DFT results

Crystal & Symmetry & Method & Result \\
\hline
RbPbAs & P3m1 & r²SCAN+rVV10 shifted to the HSE06 gap & calculated excess of the optical onset over the energy gap 0.20 eV; direct absorption edge (α = 10 μm⁻¹) 1.54 eV; α_dir(589 nm) 21 per μm; ideal solar cell efficiency η (thickness L = 0.5 μm, direct absorption) 18.3 % \\
Sr2Au2AsP & P-6m2 & hybrid DFT (HSE06) & calculated energy band gap 0.00 eV \\